Calculated properties

Q: What does r²SCAN with HSE06 band edges give for the point defect Na(B) in zinc-blende boron phosphide (F4̄3m) (remark: a charge may not be stable)?
A: The transition level ε(2+/+) measured from the VBM is 0.15 eV, the transition level ε(2+/+) measured down from the CBM is 1.81 eV, the transition level ε(-/2-) measured from the VBM is 1.95 eV and the transition level ε(-/2-) measured down from the CBM is 0.02 eV.

Task: estimate the LAK result for Lu2Ni2In (Cmmm) (r2SCAN structure, axes c < a < b).
Answer: G/A (ballistic) across (111) 0.686 ×10¹⁵ S/m²

Task: estimate the optB88-vdW//rev-vdW-DF2 result for the reaction Ru(tmm)(CO)* → Ru(CO)* + tmm* on Al-terminated RuAl(100) (tmm: trimethylenemethane) (remark: this method puts whole depositions too far uphill).
Answer: reaction energy at infinite separation of the adsorbed species -0.12 eV

Q: What does DFT-r2SCAN give for an O atom (bonded to 2 In and 1 Ga; 2.88 Å from the defect) at interstitial H (charge -1; as H on metal; nearest metals Ga at 1.6 Å, Ga at 2.0 Å, Ga at 2.8 Å, Zn at 3.3 Å and In at 3.4 Å) in low-density a-InGaZnO₄ (ρ = 4.75 g/cm³) (remark: such values missed their lab check; a learned potential made the glass; usually not the lowest form at this charge)?
A: The electric quadrupole coupling constant C_Q of the O-17 nucleus is 4.73 MHz and the quadrupole asymmetry parameter η is 0.18.

Q: What does DFT-HSE06 give for scandium- and fluorine-doped tetragonal ZrO₂ (space group P42/nmc) with Sc on 12.5% of the cation sites and F on 6.25% of the anion sites (stress-free, Zr₂₈Sc₄O₆₀F₄ SQS supercell, one configuration) (remark: not checked against measurements; the tetragonal cell is distorted, and is tetragonal only on average)?
A: The smallest pseudocubic lattice constant is 5.089 Å, the intermediate-length cell edge in the pseudocubic setting is 5.092 Å and the max(a_pc, b_pc, c_pc) is 5.229 Å.

Q: What does HSE06 on r²SCAN geometries give for an O atom (bonded to 1 In, 1 Ga and 2 Zn at 1.84 to 2.39 Å) in amorphous In-Ga-Zn-O (In:Ga:Zn = 2:2:1) (pristine, quenched model 4) (remark: such values missed their lab check; a learned potential made the glass)?
A: The electric quadrupole coupling constant C_Q of the O-17 nucleus is -3.29 MHz.

Q: What does DFT (LDA) give for polar orthorhombic (Pca21) ZrO2 with Gd on 6.25% of the cation sites and compensating vacancies on 1.56% of the O sites (stress-free, one quasi-random Zr30Gd2O63 cell, uniform polarization reversal through the tetragonal structure) (remark: not checked against measurements)?
A: The activation barrier for ferroelectric switching is 26.6 meV per formula unit, the energy offset of the reversed-polarization state from the starting state, without dopant migration is 15.2 meV per formula unit and the c-axis spontaneous polarization, half the polarization change on switching is 49.7 μC/cm2.

Task: estimate the HSE06 on r²SCAN geometries result for 3C-SiC (F-43m) with Sb on 3.7% of the Si sites (1.8×10²¹ cm⁻³) (periodic array of neutral dopants, at the undoped r2SCAN lattice, no spin-orbit coupling) (remark: this method missed its lab check).
Answer: calculated doping-induced band gap change between the host-like band edges -0.094 eV

Q: What does DFT (LDA) give for rutile TiO2 with 1 Gd for Ti and 1 Ta for Ti in 8 formula units (lowest arrangement found, stress-free, space group P1, the ideal rutile cell's axes a ≤ b) (remark: the same calculation in r2SCAN+rVV10 missed its lab check; the cell is polar, so this may be a frozen ferroelectric's response; undoped rutile TiO2 comes out much too soft)?
A: The ω_soft (E ∥ a) is 38 cm-1, the frequency of the b-polarised soft phonon is 38 cm-1, the ω_soft (E ∥ c) is 87 cm-1, the soft-mode fraction of the ionic dielectric constant along a is 0.24, the soft-mode fraction of the ionic dielectric constant along b is 0.30 and the relative contribution of the soft mode to the lattice dielectric constant along c is 0.22.

Q: What does r²SCAN+rVV10 give for the reaction O-GaEt2* + H2O → O-GaEt(OH)* + C2H6 (co-reactant's ligand exchange; following O-H* + GaEt3 → O-GaEt2* + C2H6; the grafted Ga is bonded to one O and one OH of the surface) on wurtzite ZnO(0001) with a bridging hydroxyl coverage of 5.6 OH/nm² (1.08 nm² simulation cell) (remark: the polar slab has an unscreened field; the saddle covers only a later part of the step)?
A: The lower bound on ν‡ (imaginary mode, absolute value) is 1069 cm-1.

Q: What does ωB97X-D3(BJ) give for gaseous B(OH2)⁻ (singlet, in loosely held pieces, anion of: aquaboron)?
A: The energy of zero-point vibrations is 0.459 eV.

Task: estimate the rev-vdW-DF2 result for CH₃CCH(ads) → CH₃CC(ads) + H(ads) on Si-terminated PtSi(011) (axes b < a < c).
Answer: C-H bond length in the transition state (breaking bond) 1.40 Å, imaginary frequency of the transition state (magnitude, rigid slab) 1020 cm-1, net QTAIM charge on the adsorbate in the transition state -0.60 e and ZPE correction to E_a,fwd -0.20 eV